First-principles data

hydrogen interstitial close to the amorphous La2O3/amorphous SiO2 interface, z = 1.6 Å into a-La2O3 (z = 0 at interface 2), bonding neighbors: q = +1, 1 La + 1 O, and q = -1, 3 La by r²SCAN (remark: one site in one model; a metastable level in HSE06; the H stays a proton, with its electrons on the stack's own atoms; the same calculation in HSE06 missed its lab check) => transition level above valence band of amorphous La2O3 (0/-1) 1.15 eV